According to PBEsol on HSE06 geometries, Co replacing La (Co_La) in hexagonal La2O3 [P-3m1] (charge +2, spin 3, about Cs symmetry, nucleus: La with 7 O at 2.32 to 2.77 Å, 3.39 Å from the atom with the most spin) (remark: hardly checked against measurements for such a metal; a lower, rearranged state exists; not a gapped ground state in this method; the isotropic part lacks core polarization) has an isotropic ¹³⁹La hyperfine coupling a of 7.20 MHz and an axial ¹³⁹La hyperfine coupling b (A∥ = a + 2b) of 2.09 MHz.